Computed values

gaseous GaH(OtBu) (name: (tert-butoxo)hydridogallium) was studied in G0W0@ωB97X-D3(BJ)//ωB97X-D3(BJ) (remark: not checked against measurements), where its binding energy of occupied level 13 (counted from the highest, with levels of like energy grouped) equals 15.4 eV, its binding energy of occupied level 14 (counted from the highest, with levels of like energy grouped) equals 16.0 eV, its binding energy of occupied level 15 (counted from the highest, with levels of like energy grouped) equals 18.4 eV, its binding energy of occupied level 16 (counted from the highest, with levels of like energy grouped) equals 18.4 eV, its binding energy of occupied level 17 (counted from the highest, with levels of like energy grouped) equals 22.4 eV and its binding energy of occupied level 18 (counted from the highest, with levels of like energy grouped) equals 24.7 eV. initially bare monoclinic WO3(001), after replacing 2.8 O per nm² by 2 Cl each (1.08 nm² cell) was studied in HSE06//r2SCAN+rVV10, where its highest occupied level of the slab's upper half (relative to vacuum) equals -8.60 eV and its lowest unoccupied level of the slab's upper half (relative to vacuum) equals -6.48 eV. The (Mn(Ga) + Ca(Ga)) complex in wurtzite GaN (P63mc, hexagonal) (charge +1, spin 1, about Cs symmetry, nucleus: N with 1 Mn at 1.82 Å and 3 Ga at 2.02 to 2.03 Å, 1.82 Å from the atom with the most spin, mean of 2 alike) was studied in HSE, where its net p spin on the atom (in its PAW sphere) equals -0.055 electrons. An O atom (bonded to 2 Ga and 1 Zn; 3.06 Å from the defect) (the lower in coupling of 2 such) at interstitial H (charge +1; as a hydroxyl; nearest metals Zn at 2.4 Å, Zn at 2.5 Å, Ga at 2.6 Å, Zn at 2.7 Å and Ga at 3.4 Å) in amorphous Ga-Zn-O with Ga:Zn = 1:2 was studied in LAK on r2SCAN geometries (remark: such values missed their lab check; a learned potential made the glass; includes a lasting rearrangement of the glass), where its quadrupole coupling C_Q of ¹⁷O equals 3.85 MHz. A Zn atom (bonded to 4 O; 3.71 Å from the defect) at interstitial H (charge +1; as a hydroxyl; nearest metals Zn at 2.4 Å, Zn at 2.4 Å, Zn at 2.5 Å, Zn at 2.6 Å and In at 2.8 Å) in amorphous In-Zn-O with In:Zn = 1:2 was studied in LAK on r2SCAN geometries (remark: such values missed their lab check; a learned potential made the glass), where its quadrupole coupling C_Q of ⁶⁷Zn equals -17.2 MHz. Within one-shot HSE06 on r2SCAN+rVV10 orbitals and geometries, the 7-cation-layer α-Al2O3(0001) slab (corundum, R-3c) in vacuum (indexed on a 4.8 × 4.8 × 13.0 Å cell, 2×2 cell, bare, doped with 2 N for O and 1 O vacancy per 78 Å² cell, dopants in the middle layers) (remark: not checked against measurements; the k-mesh can miss a band edge) is found to have an ionisation energy (mean of both faces) of 5.90 eV, an electron affinity (mean of both faces) of 1.97 eV and a theoretical band gap (counting any surface states) of 3.93 eV. an isolated slab with 6 metal-atom layers built from bulk ferroelectric Pca21 HfO2 in the (011) orientation (c as polar axis, F⁻ bound to the positive polar surface and F on O sites of the negative one, areal density 1 per 37 Å² each) was studied in LDA on r2SCAN+rVV10 geometries (remark: not checked against measurements; the bare film is only metastable), where its energy change from the bare film (per pair of charges put on the faces, taking up HF and giving off H2O, negative if favorable) equals -4.396 eV. Within r²SCAN, the (V(Ge) + N(Ge)) complex in diamond-cubic Ge (Fd-3m, cubic) (energetically preferred configuration in each charge state) (remark: the spin is unsure) is found to have a transition level above valence band (0/-1) of 0.03 eV, a pressure coefficient of the transition level's height above the valence band (0/-1) of 0 meV/GPa and a pressure coefficient of the transition level's depth below the conduction band (0/-1) of 47 meV/GPa. CHCHCHCHC on Al/Ru-terminated RuAl(110) was studied in rev-vdW-DF2 (remark: this method missed its lab check), where its formation energy (against CH4(g) and H2(g)) equals 4.59 eV. Within B3LYP-D4/C-PCM, the second transition state in the aqueous cleavage of the Si-O bond of Si(OSiH3)2(O⁻)-OSiH3 (a cluster model of SiO2 in an alkali) by OH⁻ (3 further explicit waters, etchant at 1 mol/L, associative path; at this point: Si-O breaks) (remark: continuum solvation is poor at so high a charge) is found to have a Si-O distance (bond to the leaving group) of 2.239 Å and a magnitude of the imaginary frequency of 174 cm-1. The recoil ejection of WF from the surface of initially bare W(110), then modified (added F: 3.5 per nm²) (kick along the outward normal to the group WF as a whole with ligands that it shared with its neighbours, which has 10 W-W and 1 F-W bonds to the surface and whose W lies 1.57 Å below the highest atom, 0.85 nm² cell at 0 K, one trajectory after a recoil of 11.69 eV) was studied in r2SCAN molecular dynamics, where its kinetic energy of the WF along the normal (at 177.03 fs) equals 0.91 eV and its kinetic energy of the WF along the normal (at 239.14 fs) equals 0.55 eV. Within finite-field PBEsol, those unreacted O-H bonds that were held in place (4 per cell) around the step O-HfI3* + H → O-HfI2* + HI (earlier: HfI4 binds at O-H and loses I as HI) on low-cristobalite SiO2(101) (single-silanol coverage: 4.9 nm⁻²) (1.6 nm² supercell) (remark: not checked against measurements; each bond is taken as a local mode) is found to have a summed infrared intensity of their stretches (before the step, field normal to the surface) of 32 km/mol. the transition state of the gas-phase protolysis MoHCp(CO)3 + HCOOH → Mo(HCOO)Cp(CO)3 + H2 (via the spin-singlet route) was studied in ωB97X-D3(BJ), where its Mo-H distance (breaking bond) equals 2.15 Å, its Mo-H Mayer bond order (breaking bond) equals 0.16, its H-O distance (breaking bond) equals 1.73 Å, its H-O Mayer bond order (breaking bond) equals 0.05, its Mo-O distance (forming bond) equals 2.72 Å and its Mo-O Mayer bond order (forming bond) equals 0.27. Within PBEsol (partly with r2SCAN force constants) + T-matrix and Boltzmann transport, Ni(In) in zinc-blende InAs (F-43m, cubic) (charge q = 0, 2S = 3) (remark: the same calculation in r2SCAN missed its lab check; leaves out scattering by the defect's spin or reorientation; the change in the bonds probably reaches beyond the atoms calculated; from a small supercell, whose images affect the defect strongly; the host's gap nearly or wholly closes in this functional; sensitive to a small gap between the defect's levels) is found to have a threshold defect concentration (lowering the lattice thermal conductivity at 300 K by 10%) of 1.6e+19 cm⁻³ and a threshold defect concentration (lowering the lattice thermal conductivity at 300 K by 50%) of 2.5e+20 cm⁻³. The (F(i) + Ga(Zr)) complex in m-ZrO2 (charge -1, spin 1/2, about C1 symmetry, nucleus: Ga with 4 O at 1.90 to 1.97 Å, part of the defect, 3.56 Å from the atom with the most spin) was studied in PBEsol on HSE06 geometries (remark: this charge is never the stable one; the isotropic part lacks core polarization), where its isotropic ⁶⁹Ga hyperfine coupling a equals -1.03 MHz and its axial ⁶⁹Ga hyperfine coupling b (A∥ = a + 2b) equals 0.26 MHz. Within DFT-LDA, Ca-doped tetragonal (P42/nmc) Hf0.5Zr0.5O2 with Ca on 6.25% of cation sites and compensating vacancies on 3.12% of O sites (in-plane cell vectors of the polar phase's (001) plane scaled by -2% biaxial strain, own orientation of lowest energy, one special quasi-random Hf15Zr15Ca2O62 cell) (remark: the same calculation in r2SCAN+rVV10 missed its lab check; the tetragonal cell is distorted, and is tetragonal only on average) is found to have an energy relative to the polar Pca21 film of -34.0 meV per formula unit. WOF4 + Al(CH3)2Cl → WOClF3 + Al(CH3)2F (gas-phase ligand exchange) was studied in r2SCAN-D4//ωB97X-D3(BJ) (remark: not checked against measurements), where its reaction enthalpy at 298 K equals 3.6 kJ/mol. An N atom (bonded to 2 C and Si, and to Cu of the surface) of intact adsorbed trimethyl(pyrrolidino)silane on clean Cu(111) (adsorption density 0.67 nm⁻²) was studied in r2SCAN ΔSCF on r2SCAN+rVV10 geometries (remark: its lab check passed, but had no case like this), where its core-level N 1s binding energy (from the Fermi level, calibrated to one measured line) equals 398.57 eV. The solute Si on the (111) surface of Rh (Fm-3m) (unreconstructed, with the B step (close-packed, with a triangular microfacet), on the vicinal (332) surface with terraces 12.3 Å wide, one Si per 8.0 Å of step, relative to Si in place of a top-layer Rh atom in the terrace's middle) was studied in r2SCAN+rVV10 on rescaled PBEsol geometries (remark: not checked against measurements; run without spin, though the metal is nearly magnetic), where its site energy (in place of a step-edge Rh atom) equals -0.42 eV, its site energy (in place of a top-layer Rh atom at the step's foot) equals 0.30 eV, its site energy (attached to the step as an adatom, with the extra Rh atom at the bulk's energy) equals -0.11 eV and its site energy (as an adatom on the terrace, with the extra Rh atom at the bulk's energy) equals 0.71 eV. Within ωB97M-V//ωB97X-D3(BJ), the gas-phase oxidative addition NbHCp2 + SiH2Cl2 → NbH2(SiHCl2)Cp2 (remark: this method missed its lab check on transition metals' reaction enthalpies) is found to have a reaction enthalpy at 298 K of -158.5 kJ/mol, a Gibbs energy of reaction at 100 °C and 1 bar of -83.2 kJ/mol, a Gibbs energy of reaction at 200 °C and 1 bar of -62.9 kJ/mol, a Gibbs energy of reaction at 300 °C and 1 bar of -42.6 kJ/mol and a Gibbs energy of reaction at 400 °C and 1 bar of -22.5 kJ/mol. interstitial O in a stack of amorphous HfO2 and amorphous SiO2 between TiN(001) electrodes with 1.7 more O per nm² (9.4 Å from the electrode's outer plane at interface 1 (with the amorphous HfO2) and 2.8 Å from the boundary between the oxides, in the amorphous HfO2, 8.6×10¹³ per cm²) was studied in r²SCAN (remark: one site in one model; includes another atom's leaving its site), where its number of Bader electrons that the electrode gains from the defect equals -0.94, its Bader charge of the O atom equals -1.36 e and its length of the O atom's shortest bond, to Hf equals 2.050 Å. Within HSE06-D3(BJ)//r2SCAN+rVV10, the reaction H2(g) + Cl* → H* + HCl(g) (exchange with a surface group; the two bonds swap partners) at a surface Si atom on otherwise H-covered 3C-SiC(001)-2×1 (neighbouring Si site occupied by H, cell area 1.52 nm²) (remark: not checked against measurements) is found to have an adsorption energy before reaction (negative if bound) of -0.06 eV, a reaction energy (from the separated reactants to the separated products) of 0.83 eV, a reaction energy (from the separated reactants to the adsorbed products, before desorption) of 0.63 eV and a desorption energy of the gaseous product of 0.20 eV. Within HSE06 on r2SCAN geometries, a Zn atom (bonded to 4 O; 2.71 Å from the defect) at interstitial H (charge +1; as a hydroxyl; nearest metals In at 2.7 Å, Zn at 2.7 Å, Zn at 2.8 Å, In at 2.8 Å and In at 2.9 Å) in amorphous mixed oxide of indium, gallium and zinc in the atomic proportions 4:1:1 (remark: such values missed their lab check; a learned potential made the glass) is found to have a quadrupole coupling C_Q of ⁶⁷Zn of -28.2 MHz. Within r2SCAN+rVV10//rev-vdW-DF2, the reaction MoF5* → MoF4* + F* on Si-terminated tetragonal MoSi2(112) precovered with 3.2 N(CH3)2 per nm² (1.24 nm² surface supercell) (remark: the same calculation in rev-vdW-DF2 missed its lab check on clean surfaces' barriers; no saddle, as the path falls straight to the products; further bonds break past the saddle) is found to have an energy of the proposed path's top relative to the gas-phase reactant of -2.76 eV. Within harmonic transition-state theory on r2SCAN+rVV10//rev-vdW-DF2, the reaction TiCl4* + SiCl3* → TiCl3* + SiCl4* on Si/Ti-terminated Ti5Si3(0001) (remark: the same calculation in rev-vdW-DF2 missed its lab check on barriers; run without spin, with rev-vdW-DF2's change with spin added; the program warned about an electronic state; a much lower path may exist; only an estimate, as no saddle converged; further bonds break past the saddle) is found to have a log10 of the forward rate constant in s⁻¹ (200 °C, per site at unit coverages) of -9.0, a log10 of the forward rate constant in s⁻¹ (300 °C, per site at unit coverages) of -5.1, a log10 of the forward rate constant in s⁻¹ (400 °C, per site at unit coverages) of -2.3 and a log10 of the backward rate constant in s⁻¹ (300 °C, per site at unit coverages) of -3.6. The band of the O-H stretch of hydrogen-bonded OH bonded to Si (3 modes per cell) at the reacting site before the step O-H* + HfCl4 → O-HfCl3* + HCl on (0001) surface of β-Si3N4 bearing 6.0 OH and 6.0 NH per square nanometer (1.5 nm² supercell) was studied in GGA-PBEsol (remark: such values missed their lab check in r2SCAN+rVV10), where its harmonic wavenumber (intensity-weighted mean) equals 3276 cm-1. The reaction Sn(C2H5)2* + F* + C2H6(g) → Sn(C2H5)3* + HF(g) at a top Sn atom (originally bonded to 6 F) on SnF4(001) (1.65 nm² cell) was studied in r2SCAN+rVV10 (remark: not checked against measurements; a state may be metastable), where its reaction energy of the ligand's uptake equals 2.16 eV. Within rev-vdW-DF2, the reaction Cu(CF2C(O)CHC(CF3)O)* → Cu* + CF2C(O)CHC(CF3)O* on Al/Cu-terminated η2-CuAl(001) (axes b < c < a) (remark: DFT didn't follow the whole path) is found to have a Cu-O distance in the transition state (breaking bond) of 3.19 Å, a magnitude of the transition state's imaginary frequency (rigid slab) of 44 cm-1, a net Bader charge on the adsorbate in the transition state of -2.28 e and a zero-point correction to the forward barrier of 0.01 eV. The (S(P) + Cd(Ga)) complex in 3C-GaP (charge 0, atom: S with 3 Ga at 2.39 Å and 1 Cd at 2.61 Å, part of the defect) was studied in PBEsol ΔSCF on r2SCAN geometries (remark: such values missed their lab check, which had only other elements; one k-point can split like atoms by about 0.3 eV), where its core-level S 2p binding-energy shift (relative to S on P's site at charge +1) equals -0.51 eV. V_O+H near the interface of the Hf0.5Zr0.5O2/SiO2/Si(001) stack (at 0.1 Å from interface 2 into a-Hf0.5Zr0.5O2 (first SiO2/a-Hf0.5Zr0.5O2 interface)) was studied in HSE (remark: one site in one model; the defect moves or rebonds away from this site; includes a wider rearrangement of the stack; a lower structure may be missing; not checked against measurements), where its binding energy (positive if bound) relative to a free H atom (Fermi level at the CBM of Si) equals 2.06 eV. the reaction Ni(CO)4* → Ni(CO)3* + CO* on Si-terminated NiSi2(111) precovered with 15.6 Si per nm² (1.15 nm² cell) was studied in optB88-vdW//rev-vdW-DF2 (remark: the same calculation in rev-vdW-DF2 missed its lab check on clean surfaces' barriers), where its activation barrier from the adsorbed reactant equals 0.66 eV, its reverse activation barrier from the separately adsorbed products equals 0.58 eV and its energy of the transition state relative to the gas-phase reactant equals 0.23 eV. Within ωB97M-V//ωB97X-D3(BJ), the reactant-side complex (gas-phase ligand exchange, TaH3(CH3O)2 + BH3 → TaH4(CH3O) + BH2OCH3) (spin multiplicity 1) (remark: not checked against measurements) is found to have an enthalpy at 298 K relative to the separated reactants of -163.9 kJ/mol.